Calculated properties

| Compound | Symmetry | Case | Functional | Remark | Result |
|---|---|---|---|---|---|
| diamond (C) | - | substitutional Ce impurity (Ce_C) | DD-RSH-CAM | not converged with the cell's size; not checked against measurements | zero-phonon energy for electron capture at a centre of charge +1 4.08 eV; reorganization energy for electron capture by the q = +1 defect 0.47 eV; average phonon energy ⟨ħω⟩ for electron trapping at a defect of charge +1 67 meV; lower limit on the Huang–Rhys factor for electron capture by a center of charge +1 7.0; classical barrier for electron capture by multiphonon emission at a center of charge +1 6.94 eV; PL peak position for radiative electron capture by the +1 charge state 3.61 eV |
| sapphire (Al₂O₃) | - | substitutional Ce impurity at the Al site (Ce_Al) | DD-RSH-CAM | not checked against measurements | 0–0 transition energy for hole capture starting from charge state 0 5.13 eV; relaxation energy for hole capture in charge state 0 1.16 eV; mean phonon energy ħω for hole capture at q = 0 93 meV; lower bound to the Huang-Rhys S factor for hole capture at a centre in charge state 0 12.5; classical hole capture barrier (q = 0) 3.40 eV; peak photon energy emitted if hole capture by the 0 charge state is radiative 3.97 eV |
| Al7 B1 N8 | No. 8 | substitutional Hf impurity at the B site (Hf_B), alloy with an ordered atomic arrangement | DD-RSH-CAM | a lower state may be missing; a charge may not be stable; this method missed its lab check on levels | 0–0 transition energy for hole capture starting from charge state 0 5.12 eV; relaxation energy for hole capture in charge state 0 0.81 eV; mean phonon energy ħω for hole capture at q = 0 80 meV; lower bound to the Huang-Rhys S factor for hole capture at a centre in charge state 0 10.2; classical hole capture barrier (q = 0) 5.71 eV; peak photon energy emitted if hole capture by the 0 charge state is radiative 4.31 eV |
| zinc-blende GeSi | No. 216 | N in an interstitial position (Nᵢ) | HSE06 | a lower state may be missing; this method missed its lab check on levels | 0–0 transition energy for hole capture starting from charge state -1 0.62 eV; relaxation energy for hole capture in charge state -1 0.30 eV; mean phonon energy ħω for hole capture at q = -1 35 meV; lower bound to the Huang-Rhys S factor for hole capture at a centre in charge state -1 8.6; classical hole capture barrier (q = -1) 0.09 eV; peak photon energy emitted if hole capture by the -1 charge state is radiative 0.32 eV |
| fluorite CaF₂ | - | substitutional Zr impurity at the Ca site (Zr_Ca) | DD-RSH-CAM | - | 0–0 transition energy for hole capture starting from charge state +1 8.89 eV; relaxation energy for hole capture in charge state +1 1.67 eV; mean phonon energy ħω for hole capture at q = +1 57 meV; lower bound to the Huang-Rhys S factor for hole capture at a centre in charge state +1 29.5; classical hole capture barrier (q = +1) 7.78 eV; peak photon energy emitted if hole capture by the +1 charge state is radiative 7.22 eV |
| ZnTe | F-43m | Ni on Zn's site | r²SCAN+rVV10 with HSE06 band edges | this method missed its lab check on levels | zero-phonon energy for electron capture at a centre of charge 0 1.19 eV; reorganization energy for electron capture by the q = 0 defect 0.17 eV; average phonon energy ⟨ħω⟩ for electron trapping at a defect of charge 0 17 meV; lower limit on the Huang–Rhys factor for electron capture by a center of charge 0 10.2; classical barrier for electron capture by multiphonon emission at a center of charge 0 1.46 eV; free-to-bound emission linewidth at room temperature (electron capture in charge state 0) 0.23 eV |
| tetragonal BaTiO₃ | - | substitutional Zn impurity at the Ti site (Zn_Ti) | r²SCAN with HSE06 band edges + a polaron self-interaction correction | the perfect host is probably unstable at 0 K; a charge may not be stable | zero-phonon energy for electron capture at a centre of charge -1 2.94 eV; reorganization energy for electron capture by the q = -1 defect 0.85 eV; average phonon energy ⟨ħω⟩ for electron trapping at a defect of charge -1 55 meV; lower limit on the Huang–Rhys factor for electron capture by a center of charge -1 15.5; classical barrier for electron capture by multiphonon emission at a center of charge -1 1.27 eV; free-to-bound emission linewidth at room temperature (electron capture in charge state -1) 0.58 eV |
| Al7 N8 Sc1 | No. 8 | substitutional As impurity at the N site (As_N), ordered alloy, Wyckoff position 2a, coordinated by 4 Al at an average distance of 1.94 Å | HSE06 | - | zero-phonon energy for electron capture at a centre of charge +1 4.03 eV; reorganization energy for electron capture by the q = +1 defect 0.80 eV; average phonon energy ⟨ħω⟩ for electron trapping at a defect of charge +1 62 meV; lower limit on the Huang–Rhys factor for electron capture by a center of charge +1 12.9; classical barrier for electron capture by multiphonon emission at a center of charge +1 3.28 eV; PL peak position for radiative electron capture by the +1 charge state 3.23 eV |
| zinc-blende AlP | No. 216 | substitutional Co impurity at the Al site (Co_Al) | r²SCAN with HSE06 band edges | this method missed its lab check on levels | zero-phonon energy for electron capture at a centre of charge 0 1.42 eV; reorganization energy for electron capture by the q = 0 defect 0.25 eV; average phonon energy ⟨ħω⟩ for electron trapping at a defect of charge 0 45 meV; lower limit on the Huang–Rhys factor for electron capture by a center of charge 0 5.5; classical barrier for electron capture by multiphonon emission at a center of charge 0 1.41 eV; free-to-bound emission linewidth at room temperature (electron capture in charge state 0) 0.30 eV |
| anatase TiO₂ | - | Zn in an interstitial position (Znᵢ) | DD-RSH-CAM | a lower state may be missing; this method missed its lab check on levels | 0–0 transition energy for hole capture starting from charge state +1 4.24 eV; relaxation energy for hole capture in charge state +1 0.94 eV; mean phonon energy ħω for hole capture at q = +1 94 meV; lower bound to the Huang-Rhys S factor for hole capture at a centre in charge state +1 10.0; classical hole capture barrier (q = +1) 2.91 eV; peak photon energy emitted if hole capture by the +1 charge state is radiative 3.30 eV |
| Al3 N4 Y1 | No. 8 | substitutional C impurity at the N site (C_N), ordered alloy, 2a site coordinated by 2 Al and 2 Y at an average distance of 1.99 Å | DD-RSH-CAM | this method missed its lab check on levels | 0–0 transition energy for hole capture starting from charge state -1 2.63 eV; relaxation energy for hole capture in charge state -1 0.57 eV; mean phonon energy ħω for hole capture at q = -1 71 meV; lower bound to the Huang-Rhys S factor for hole capture at a centre in charge state -1 8.1; classical hole capture barrier (q = -1) 1.85 eV; peak photon energy emitted if hole capture by the -1 charge state is radiative 2.06 eV |
| B-Ta2O5 | C2/c | Er on Ta's site | r²SCAN with HSE06 band edges + a polaron self-interaction correction | a charge may not be stable | zero-phonon energy for electron capture at a centre of charge -1 3.56 eV; reorganization energy for electron capture by the q = -1 defect 1.32 eV; average phonon energy ⟨ħω⟩ for electron trapping at a defect of charge -1 52 meV; lower limit on the Huang–Rhys factor for electron capture by a center of charge -1 25.2; classical barrier for electron capture by multiphonon emission at a center of charge -1 0.95 eV; free-to-bound emission linewidth at room temperature (electron capture in charge state -1) 0.71 eV |
| zinc-blende BP | F-43m | Cr on B's site | DD-RSH-CAM | this method missed its lab check on levels | zero-phonon energy for electron capture at a centre of charge +1 1.26 eV |
| Al7 Ga1 N8 | No. 8 | substitutional Y impurity at the Al site (Y_Al), ordered alloy, Wyckoff position 2a, coordinated by 4 N at an average distance of 1.90 Å | r²SCAN with HSE06 band edges + a polaron self-interaction correction | - | zero-phonon energy for electron capture at a centre of charge +1 4.82 eV; reorganization energy for electron capture by the q = +1 defect 0.64 eV; average phonon energy ⟨ħω⟩ for electron trapping at a defect of charge +1 72 meV; lower limit on the Huang–Rhys factor for electron capture by a center of charge +1 8.8; classical barrier for electron capture by multiphonon emission at a center of charge +1 6.90 eV; free-to-bound emission linewidth at room temperature (electron capture in charge state +1) 0.54 eV |
| O4 Si1 Zr1 | No. 141 | substitutional In impurity at the Zr site (In_Zr) | r²SCAN with HSE06 band edges + a polaron self-interaction correction | this method missed its lab check on levels | zero-phonon energy for electron capture at a centre of charge 0 5.56 eV; reorganization energy for electron capture by the q = 0 defect 1.25 eV; average phonon energy ⟨ħω⟩ for electron trapping at a defect of charge 0 69 meV; lower limit on the Huang–Rhys factor for electron capture by a center of charge 0 18.1; classical barrier for electron capture by multiphonon emission at a center of charge 0 3.70 eV; free-to-bound emission linewidth at room temperature (electron capture in charge state 0) 0.74 eV |
| β-Ga₂O₃ | - | Ag in an interstitial position (Agᵢ) | r²SCAN with HSE06 band edges | a lower state may be missing | zero-phonon energy for electron capture at a centre of charge +2 2.99 eV; reorganization energy for electron capture by the q = +2 defect 0.83 eV; average phonon energy ⟨ħω⟩ for electron trapping at a defect of charge +2 67 meV; classical barrier for electron capture by multiphonon emission at a center of charge +2 1.40 eV; free-to-bound emission linewidth at room temperature (electron capture in charge state +2) 0.60 eV |
| Hf1 O4 Zr1 | No. 65 | substitutional F impurity at the O site (F_O), Wyckoff site 4g with 1 Hf and 2 Zr neighbors at an average distance of 2.10 Å | DD-RSH-CAM | a lower state may be missing; this method missed its lab check on levels | 0–0 transition energy for hole capture starting from charge state 0 5.88 eV; relaxation energy for hole capture in charge state 0 0.97 eV; mean phonon energy ħω for hole capture at q = 0 79 meV; lower bound to the Huang-Rhys S factor for hole capture at a centre in charge state 0 12.3; classical hole capture barrier (q = 0) 6.18 eV; peak photon energy emitted if hole capture by the 0 charge state is radiative 4.90 eV |
| zinc-blende ZnSe | F-43m | Ge on Zn's site | HSE06 | a charge may not be stable | 0–0 transition energy for hole capture starting from charge state 0 1.31 eV; relaxation energy for hole capture in charge state 0 0.45 eV; mean phonon energy ħω for hole capture at q = 0 22 meV; lower bound to the Huang-Rhys S factor for hole capture at a centre in charge state 0 20.7; classical hole capture barrier (q = 0) 0.41 eV; peak photon energy emitted if hole capture by the 0 charge state is radiative 0.86 eV |
| alpha-AlF₃ | No. 167 | substitutional Fe impurity at the Al site (Fe_Al) | HSE06 | this method missed its lab check on levels | 0–0 transition energy for hole capture starting from charge state -1 6.52 eV; relaxation energy for hole capture in charge state -1 1.48 eV; mean phonon energy ħω for hole capture at q = -1 80 meV; lower bound to the Huang-Rhys S factor for hole capture at a centre in charge state -1 18.4; classical hole capture barrier (q = -1) 4.31 eV; peak photon energy emitted if hole capture by the -1 charge state is radiative 5.04 eV |
| cubic BAs | No. 216 | Al in an interstitial position (Alᵢ) | HSE06 | a lower state may be missing; a less sure level; this method missed its lab check on levels | 0–0 transition energy for hole capture starting from charge state +1 0.95 eV; relaxation energy for hole capture in charge state +1 0.03 eV; peak photon energy emitted if hole capture by the +1 charge state is radiative 0.92 eV; emission linewidth at room temperature for hole capture by the +1 charge state 0.09 eV |
| orthorhombic GeSe | - | substitutional Ta impurity at the Ge site (Ta_Ge) | r²SCAN+rVV10 with HSE06 band edges | - | zero-phonon energy for electron capture at a centre of charge +1 0.80 eV |
| cristobalite-like GeSe₂ | No. 122 | substitutional B impurity at the Se site (B_Se) | r²SCAN+rVV10 with HSE06 band edges | - | 0–0 transition energy for hole capture starting from charge state -3 1.87 eV; relaxation energy for hole capture in charge state -3 0.27 eV; emission linewidth at room temperature for hole capture by the -3 charge state 0.29 eV |
| wurtzite BeO | - | substitutional Ta impurity at the Be site (Ta_Be) | r²SCAN with HSE06 band edges | an unsure finite-size correction | zero-phonon energy for electron capture at a centre of charge +2 5.09 eV; reorganization energy for electron capture by the q = +2 defect 1.19 eV; average phonon energy ⟨ħω⟩ for electron trapping at a defect of charge +2 107 meV; lower limit on the Huang–Rhys factor for electron capture by a center of charge +2 11.1; classical barrier for electron capture by multiphonon emission at a center of charge +2 3.20 eV; free-to-bound emission linewidth at room temperature (electron capture in charge state +2) 0.85 eV |
| monoclinic As₂Se₃ | No. 14 | substitutional In impurity at the As site (In_As), 4e Wyckoff site, 3 Se neighbours, mean distance 2.42 Å | DD-RSH-CAM | a lower state may be missing; a charge may not be stable | 0–0 transition energy for hole capture starting from charge state -1 1.97 eV; relaxation energy for hole capture in charge state -1 0.57 eV; mean phonon energy ħω for hole capture at q = -1 13 meV; lower bound to the Huang-Rhys S factor for hole capture at a centre in charge state -1 44.5; classical hole capture barrier (q = -1) 0.85 eV; peak photon energy emitted if hole capture by the -1 charge state is radiative 1.40 eV |